{"compound": "VMnRuZn (1 1 0)", "space_group": "F-43m", "system": "film thickness 6.2 Å", "method": "r2SCAN meta-GGA", "remark": "doubtful", "surface energy [J m⁻²]": 2.0}
{"compound": "ordered W0.5Mo0.5S2", "space_group": "Pc", "system": "nanosheet, 2-layer", "method": "HSE06+D3", "energy of cleavage [J m⁻²]": 0.4}
{"compound": "NbCo2Al3", "space_group": "P4/mmm", "method": "DFT (PBEsol)", "softest optical mode frequency at q = 0 (negative if unstable) [1/cm]": 137.9}
{"compound": "ordered Cs2TlRhBr0.5Cl5.5", "space_group": "P4mm", "system": "pair in the far arrangement", "method": "DSH", "remark": "doubtful: the step to a band edge, which was taken from another method's bands, may not hold here", "theoretical largest gap near E_F [eV]": 5.011, "theoretical ε(lowest unoccupied) − ε(highest occupied) [eV]": 5.011}
{"compound": "Ni3Au3Te8", "space_group": "R-3m", "system": "As atom occupying an Au lattice site (4-fold site), 1 in every 6 substituted", "method": "r2SCAN meta-GGA", "lattice parameter along the a axis [Å]": 7.847, "length of lattice vector c [Å]": 19.97, "average bond length at the dopant site (4 nearest neighbors) [Å]": 2.771, "volumetric strain based on volume per atom [%]": 1.127}
{"compound": "MgLa2ZrO6", "space_group": "P21/c", "method": "r2SCAN+D3(BJ)", "remark": "doubtful", "m_h* (harmonic average over directions) [m_0]": 1.821}
{"compound": "CrCo5As", "space_group": "P4/mmm", "system": "neutral Co-on-Cr antisite, 28-atom cell, from the pure elements", "method": "r2SCAN meta-GGA", "remark": "doubtful", "formation energy E_f [eV]": -0.2}
{"compound": "Al", "space_group": "I4/mmm", "method": "r2SCAN+SOC", "density of states within about 0.4 eV of the Fermi energy [states/eV per atom]": 0.353}
{"compound": "Hf4ZrSSe9", "space_group": "P3m1", "system": "neutral Hf vacancy (site 1 of 4), 45-atom cell", "method": "DD-RSH-CAM", "remark": "doubtful: the moment doesn't fit the electron count, so bands are partly filled on this k-mesh", "theoretical largest gap near E_F [eV]": 0.232, "theoretical ε(lowest unoccupied) − ε(highest occupied) [eV]": 0.000, "net spin magnetic moment per cell [μ_B]": 1.5, "maximum atom-resolved spin moment [μ_B]": 0.194}
{"compound": "ordered Sc0.25Ga0.5Al0.25N", "space_group": "Amm2", "system": "Se atom occupying a N lattice site (next to 1 Al, 2 Ga and 1 Sc), 1 in every 16 substituted", "method": "r2SCAN meta-GGA", "lattice parameter along the a axis [Å]": 3.276, "cell parameter along the b axis [Å]": 6.636, "length of lattice vector c [Å]": 9.199, "average bond length at the dopant site (4 nearest neighbors) [Å]": 2.406, "volumetric strain based on volume per atom [%]": 5.066}
{"compound": "CrSb3Se4S4", "space_group": "C2/m", "method": "mBEEF", "density of states within about 0.4 eV of the Fermi energy [states/eV per atom]": 0.291, "DOS spin polarization near E_F [%]": -5.17, "maximum atom-resolved spin moment [μ_B]": 2.872}
{"compound": "Hf2WPt", "space_group": "Cmmm", "method": "PET-OMat-S (machine-learned potential)", "elastic constant C44 [GPa]": 66.42, "ν_H": 0.342, "longitudinal wave speed c_L in a polycrystal [km/s]": 3.962, "polycrystalline shear wave velocity [km/s]": 1.943, "Debye temperature (elastic) [K]": 246.5}
{"compound": "Pd3In", "space_group": "Pm-3m", "system": "Ru atom occupying an In lattice site, 1 in every 8 substituted", "method": "r2SCAN meta-GGA", "density of states within about 0.4 eV of the Fermi energy [states/eV per atom]": 0.682, "DOS spin polarization near E_F [%]": 2.56, "maximum atom-resolved spin moment [μ_B]": 2.052}
{"compound": "Sc4InS2", "space_group": "P21/m", "system": "I atom occupying a S lattice site, 1 in every 8 substituted", "method": "HSE06 hybrid DFT", "ΔE_sub [eV]": 3.8}
{"compound": "NbNiSn", "space_group": "F-43m", "system": "neutral missing Ni atom, pure-element reservoirs, 24-atom supercell", "method": "DFT (PBEsol)", "formation energy E_f [eV]": 1.0}
{"compound": "ordered Rb2Se0.5Te0.5 (11-20)", "space_group": "R-3m", "system": "film thickness 8.7 Å", "method": "r2SCAN meta-GGA", "theoretical electronic band gap [eV]": 1.9}
{"compound": "La2LuScO6", "space_group": "P-6m2", "system": "Ti atom occupying a Lu lattice site, 1 in every 4 substituted", "method": "r2SCAN meta-GGA", "net spin magnetic moment per cell [μ_B]": 1, "maximum atom-resolved spin moment [μ_B]": 0.104}
{"compound": "CuCd2GaS4", "space_group": "Cm", "system": "neutral Cu on the Ga site, pure-element reservoirs, 32-atom supercell", "method": "DFT (PBEsol)", "formation energy E_f [eV]": 1.5}
{"compound": "AgGaGeSe4", "space_group": "I-4", "system": "Ni atom occupying a Ga lattice site, 1 in every 5 substituted", "method": "DFT (PBEsol)", "net spin magnetic moment per cell [μ_B]": 2.901, "maximum atom-resolved spin moment [μ_B]": 1.163}
{"compound": "Rb2LiInF6", "space_group": "Fm-3m", "system": "Sr atom occupying a Rb lattice site, 1 in every 8 substituted", "method": "r2SCAN meta-GGA", "remark": "doubtful: differences from other cells or methods may come from unequal k-meshes, smearings or other settings", "maximum atom-resolved spin moment [μ_B]": 0.019}
{"compound": "Ni4Pd", "space_group": "Immm", "method": "r2SCAN meta-GGA", "density of states within about 0.4 eV of the Fermi energy [states/eV per atom]": 1.178, "DOS spin polarization near E_F [%]": -75.50, "maximum atom-resolved spin moment [μ_B]": 0.855}
{"compound": "RuO2", "space_group": "Pa-3", "system": "Ni substituting for Ru, 1 in 16", "method": "OFR2", "remark": "doubtful: it includes the strain energy of another functional's geometry", "ΔE_sub [eV]": 0.9}
{"compound": "ordered In0.2Al0.8P0.8As0.2 (0 1 0)", "space_group": "Imm2", "system": "film thickness 7.9 Å", "method": "MACE-MPA-0 (machine-learned potential)", "surface energy [J m⁻²]": 0.7}
{"compound": "ordered Zr0.25Ti0.75V2N", "space_group": "I4mm", "method": "r2SCAN meta-GGA", "density of states within about 0.4 eV of the Fermi energy [states/eV per atom]": 0.784, "TiV2N–ZrV2N mixing energy (P4/nmm endmembers as reference) [meV per atom]": 25.23}
{"compound": "H4FeO2Br2", "space_group": "C2/m", "system": "neutral O vacancy, 36-atom cell", "method": "HISS", "theoretical largest gap near E_F [eV]": 4.955, "theoretical ε(lowest unoccupied) − ε(highest occupied) [eV]": 4.955, "net spin magnetic moment per cell [μ_B]": 16, "maximum atom-resolved spin moment [μ_B]": 3.580}
{"compound": "TaMo3C2N2", "space_group": "P-6m2", "system": "Cl substituting for C, 1 in 8", "method": "r2SCAN+SOC", "remark": "doubtful: it includes the strain energy of another functional's geometry", "ΔE_sub [eV]": 1.9}
{"compound": "ZrV3C4 (11-20)", "space_group": "R-3m", "system": "film thickness 4.5 Å", "method": "HSE12s", "density of states within about 0.2 eV of the Fermi energy [states/eV per atom]": 0.353}
{"compound": "Cs3ReO4 (1 0 0)", "space_group": "I-42m", "system": "film thickness 16.8 Å", "method": "r2SCAN meta-GGA", "ionization energy [eV]": 3.0}
{"compound": "InGa5As3Sb3", "space_group": "Cm", "method": "PET-OMat-S (machine-learned potential)", "bulk modulus B [GPa]": 48}
{"compound": "Ba6S5Te", "space_group": "C2/m", "system": "neutral missing S atom (site 3 of 3), supercell size: 36 atoms", "method": "r2SCAN+D3(BJ)", "remark": "doubtful: the moment doesn't fit the electron count, so bands are partly filled on this k-mesh", "net spin magnetic moment per cell [μ_B]": 0.944, "maximum atom-resolved spin moment [μ_B]": 0.030}
{"compound": "Ti3InAl2 (1 0 1)", "space_group": "P4/mmm", "system": "film thickness 8.4 Å", "method": "HSE06 hybrid DFT", "theoretical electronic band gap [eV]": 0.0}
{"compound": "MgRuNiGa", "space_group": "F-43m", "system": "neutral Ni-on-Ru antisite, 32-atom cell, from the pure elements", "method": "mBEEF", "remark": "doubtful: it includes the strain energy of another functional's geometry", "formation energy E_f [eV]": -0.5}